formula	space group	case	method	remark	result
CaYSe2	Fd-3m	-	DFT (PBEsol)	-	DOS near EF (about ±0.4 eV) 0.350 states/eV per atom; configurational energy (P4/mmm ordering taken as zero) -2.306 meV atom⁻¹
MoNbS4	Pmmn	-	rVV10	-	DOS near EF (about ±0.4 eV) 0.558 states/eV per atom; shear modulus (VRH average) 28.07 GPa; VRH-averaged elastic modulus E 71.79 GPa; Poisson's ratio from the Hill-averaged bulk and shear moduli 0.279
TiRe3S4Se4	P3m1	-	r²SCAN+D3(BJ)	-	DOS near EF (about ±0.4 eV) 0.728 states/eV per atom; C11 39.27 GPa; C12 79.18 GPa; C13 10.87 GPa; C33 56.75 GPa; C44 14.10 GPa
NbCrPt14	P-1	-	r²SCAN+rVV10	-	DOS near EF (about ±0.4 eV) 0.988 states/eV per atom; spin polarization P close to the Fermi level 16.49 %; maximum local spin moment 3.044 Bohr magnetons
Mo2ZrSnS8	P2/m	-	MS1	-	DOS near EF (about ±0.4 eV) 0.416 states/eV per atom
Zr3SnSe2Te6	P2/m	-	HSE06 hybrid DFT	-	DOS near EF (about ±0.4 eV) 0.229 states/eV per atom
Ga5N3Se3	Pmm2	-	DFT (PBEsol)	-	DOS near EF (about ±0.4 eV) 0.070 states/eV per atom
AuInF5	P4/n	-	HSE06+D3(BJ)	doubtful: differences from other cells or methods may come from unequal k-meshes, smearings or other settings	DOS near EF (about ±0.4 eV) 0.084 states/eV per atom
NbCo	Pnma	-	vdW-DF-cx	-	DOS near EF (about ±0.4 eV) 1.058 states/eV per atom
CuSn2Sb3	Cc	at 1 GPa	DFT (PBEsol)	-	DOS near EF (about ±0.4 eV) 0.168 states/eV per atom
ZrB12	Fm-3m	+2% biaxial strain in the (001) plane, other dimensions held	OFR2	-	DOS near EF (about ±0.4 eV) 0.105 states/eV per atom; energy relative to the unstrained structure 10.33 meV atom⁻¹; mean biaxial stress (tension positive) 10.56 GPa
Zr4NO	I4_1md	-	r2SCAN meta-GGA	-	DOS near EF (about ±0.4 eV) 0.450 states/eV per atom
Mn3Co3Al5Ge	Cmm2	-	PBEsol+SOC	-	DOS near EF (about ±0.4 eV) 0.500 states/eV per atom; maximum local spin moment 2.437 Bohr magnetons; magnitude of the largest atomic orbital magnetic moment 0.026 Bohr magnetons
Zn5SnSe4Te2	Pmm2	-	DFT (PBEsol)	-	DOS near EF (about ±0.4 eV) 0.337 states/eV per atom
HfMo3V2N6	P3m1	-	vdW-DF2	-	DOS near EF (about ±0.4 eV) 0.531 states/eV per atom
Si8Ge3C3Sn2	Pm	-	HSE06 hybrid DFT	-	DOS near EF (about ±0.4 eV) 0.065 states/eV per atom
Ta11Cr	Cmmm	-	DFT (PBEsol)	-	DOS near EF (about ±0.4 eV) 1.252 states/eV per atom
AgCd2AlSe4	Pmm2	-	SCAN+rVV10	-	DOS near EF (about ±0.4 eV) 0.049 states/eV per atom
La6GdSe8	Fm-3m	-	PBEsol+U+SOC	doubtful	DOS near EF (about ±0.4 eV) 0.487 states/eV per atom
Nb2WReSe8	Pmm2	-	r2SCAN meta-GGA	-	DOS near EF (about ±0.4 eV) 0.368 states/eV per atom; spin polarization P close to the Fermi level -23.63 %; maximum local spin moment 0.470 Bohr magnetons
ordered RuSi1.5Ge0.5	Pn-3m	on the lattice of Co2Si3Ge	DFT (PBEsol)	-	DOS near EF (about ±0.4 eV) 0.524 states/eV per atom
WCr2PtC	P4/mmm	+0.5% biaxial strain in the (001) plane	rMGGAC	-	DOS near EF (about ±0.4 eV) 0.614 states/eV per atom; maximum local spin moment 2.342 Bohr magnetons
As10Te3	R-3m	-	r²SCAN+D3(BJ)	-	DOS near EF (about ±0.4 eV) 0.166 states/eV per atom
Fe2Co2Pd4As3P	Fmm2	-	HSE06 hybrid DFT	-	DOS near EF (about ±0.4 eV) 0.397 states/eV per atom
Sn3Cd3Se5Te	P4mm	-	r2SCAN meta-GGA	-	DOS near EF (about ±0.4 eV) 0.149 states/eV per atom
NbMoCu2Al4	C2	-	r2SCAN meta-GGA	-	DOS near EF (about ±0.4 eV) 0.578 states/eV per atom; configurational energy (P-4m2 ordering taken as zero) -4.304 meV atom⁻¹
Ni5AgIn9	P31m	-	SOGGA	-	DOS near EF (about ±0.4 eV) 0.313 states/eV per atom
TaMo2Si3C6	P3m1	-	DFT (PBEsol)	-	DOS near EF (about ±0.4 eV) 0.326 states/eV per atom
Ti5Ni3Pd3Al	Imm2	at 9 GPa	DFT (PBEsol)	-	DOS near EF (about ±0.4 eV) 1.016 states/eV per atom
Mg2Sc2Pd3Pt9	I4/mmm	-	BEEF-vdW	-	DOS near EF (about ±0.4 eV) 0.799 states/eV per atom
FePd8Cu2	C2/m	+2% biaxial strain in the (001) plane	DFT (PBEsol)	-	DOS near EF (about ±0.4 eV) 1.027 states/eV per atom; spin polarization P close to the Fermi level -17.33 %; maximum local spin moment 3.370 Bohr magnetons; energy relative to the unstrained structure 9.519 meV atom⁻¹; mean biaxial stress (tension positive) 5.263 GPa
Mn16PbGe	C2/m	-	DFT-LDA	-	DOS near EF (about ±0.4 eV) 1.243 states/eV per atom